Simulation summary

[ωB97M-V//r²SCAN+rVV10 with a CCSD(T) cluster correction] (111) surface of silicon with one H atop every top-layer Si atom, etch step (*Si)SiH(OH)2 + H2O(g) → *SiH + SiH(OH)3(g) (H2O breaking the last Si-Si back bond), A = 1.15 nm² per surface cell (remark: not checked against measurements): adsorption energy of the reactant in the initial state, negative when bound = -0.38 eV, reaction energy at infinite separation of both reactants and products = -0.91 eV, energy of the adsorbed product state with respect to the separated reactants = -1.14 eV, product desorption energy = 0.23 eV